Simulation summary

oxygen vacancy, low-density amorphous InGaZnO4, 5.53 g/cc, 168-atom sample no. 1, Fermi level at the conduction band minimum, against ½O2 by HISS (remark: a learned potential made the glass; not checked against measurements) → formation plus migration energy for long-range diffusion, from the lowest-energy site, charge state +2 4.99 eV